Calculated properties

When Al₂Co₃GeO₈ in Imm2 is calculated with GGA-PBEsol, the atomic volume is 9.6 Å³ per atom.

When TiSiO₄ in P2 (under uniaxial strain of -1.6% in the [010] direction) is calculated with revPBE, the computed band gap Eg is 4.09 eV.

We ran PET-MAD-S 1.6 (machine-learned potential) on a two-dimensional crystal of InTe and found that its mean in-plane stiffness (2D Young's modulus) is 41.69 N/m.

We ran DFT-LDA on VZrN₂ in R3̄m (in the ZrTiN₂ lattice) and found that its DOS near EF (about ±0.2 eV) is 0.513 states/eV per atom and its mean Fermi velocity ⟨vF⟩ is 4.495 10⁵ m/s.

We ran GGA-PBE on cotunnite-type BaI₂ (under uniaxial strain of +0.75% in the [100] direction) and found that its computed band gap Eg is 3.50 eV.

We ran RPBE on ZnNaHBr₂ in Pmmm and found that its computed lowest direct band-gap energy E_dir is 2.571 eV.

When MnP-type NiSi (+1.6% biaxial (001) strain at constant perpendicular cell length) is calculated with GGA-PBEsol, the mean nearest-neighbour (NN) spacing is 2.283 angstrom, the shortest bond length from Si to its first coordination sphere is 2.283 angstrom and the longest Si bond length in the first coordination shell is 2.709 angstrom.

We ran PBE+D3(BJ) on VSSe in P3m1 (-2% equibiaxial strain in (0001)) and found that its atomic volume is 17.3 Å³ per atom.

We ran GGA-PBE on Ga₄In₃As₇ in R3m and found that its a is 4.203 angstrom, its c-axis length is 72.16 angstrom, its density is 5.180 g/cm3 and its mean nearest-neighbour (NN) spacing is 2.529 angstrom.

We ran EAM (force field) on Cu₅Ni₃ in P2/m and found that its bulk modulus B is 152 GPa.

We ran GGA-PBE on ordered HgS₀.₅Te₀.₅ in P4/mmm (in the Eu₂STe lattice) and found that its DOS near EF (about ±0.2 eV) is 0.657 states/eV per atom and its mean Fermi velocity ⟨vF⟩ is 4.887 10⁵ m/s.

When Ba2FeNbO6 in P4/mmm (+0.75% biaxial strain in the (001) plane) is calculated with GGA-PBEsol, the total magnetic moment per atom is 0.40 μB/atom.

When Ni₇Cu in Fm3̄m is calculated with r²SCAN, the total magnetic moment per atom is 0.55 μB/atom.

We ran MACE-MPA-0 (machine-learned potential) on HfGe₂SiO₈ in C2 and found that its E_f is -2.48 eV/atom.

When cubic ZrSrO₃ (pressure: 2.5 GPa) is calculated with GW (G0W0 from PBE), the computed lowest direct band-gap energy E_dir is 5.250 eV.

When ordered Sn₀.₅Ge₀.₅Se₀.₅Te₀.₅ in P4/mmm is calculated with SCAN (remark: doubtful: it includes the strain energy of another functional's geometry), the E_f is -0.11 eV/atom.

When Mg2C2O3Se3 in C2 is calculated with SevenNet-l3i5 (machine-learned potential), the lowest Γ-point phonon frequency excluding acoustic modes (imaginary reported as negative) is 43.63 cm^-1.

We ran PBE+D3(BJ) on CuPt-ordered InGaSb2 in R3m (-1.6% biaxial strain in the (0001) plane) and found that its E(ε) − E(0) is 4.915 meV per atom and its average in-plane stress (tensile positive) is -1.546 GPa.

We ran PW91 on ZnCuS₂ in C2/m and found that its atomic volume is 17.2 Å³ per atom.

When unstrained TiSi (Pnma) is measured, the density is 4.21 g/cm³ (X-ray). When TiSi in Cmmm (+1.5% equibiaxial strain in (001)) is calculated with DFT-LDA, the a is 3.641 angstrom, the cell parameter along the b axis is 4.148 angstrom, the c-axis length is 3.716 angstrom, the density is 4.494 g/cm3, the mean nearest-neighbour (NN) spacing is 2.601 angstrom and the shortest bond length from Si to its first coordination sphere is 2.601 angstrom.

When AlB₇N₈ in Imm2 is calculated with PBE+D3(BJ) (remark: doubtful), the me* is 0.96 m_e.

When Cs2PbO3 in Cmcm is calculated with GGA-PBE (remark: doubtful: it includes the strain energy of another functional's geometry), the E_f is -1.33 eV/atom.

We ran GGA-PBEsol on AlScO₃ in Pm3̄m (remark: without LO-TO splitting) and found that its maximum zone-center phonon frequency (no LO-TO splitting) is 893 cm^-1.

When PbSi₇ in R3m is calculated with r²SCAN, the computed band gap Eg is 0.00 eV.

When ordered In₀.₅Al₀.₅P₀.₅As₀.₅ in P3m1 is calculated with GGA-PBEsol, the a is 4.077 angstrom, the c-axis length is 6.691 angstrom, the density is 4.271 g/cm3 and the mean nearest-neighbour (NN) spacing is 2.436 angstrom.

When PBr₃ in P6₃ (+1% biaxial (0001) strain at constant perpendicular cell length) is calculated with rev-vdW-DF2, the computed band gap Eg is 2.88 eV.

When MnSc₂S₄ in Fd3̄m (under uniaxial strain of +0.8% in the [001] direction) is calculated with GGA-PBE, the total magnetic moment per atom is 0.71 μB/atom.

We ran PBE+U on FeCu₆O₄ in P4₂/nmc and found that its E_f is -0.63 eV/atom.

When Al₃MgB₈ in Pmmm (+1.2% equibiaxial strain in (001)) is calculated with GGA-PBEsol (remark: without LO-TO splitting), the maximum zone-center phonon frequency (no LO-TO splitting) is 955 cm^-1.

We ran r²SCAN on Ni₆CoMn in Pmm2 and found that its total magnetic moment per atom is 1.20 μB/atom.

When Bi₃SbTe₆ in Pm is calculated with HSEsol, the computed lowest direct band-gap energy E_dir is 0.481 eV.

We ran GGA-PBE on ordered Cs₀.₅Na₀.₅Cl in R3̄m (+3% equibiaxial strain in (0001)) and found that its ε⊥ (normal to the (0001) plane) is -2.379 %.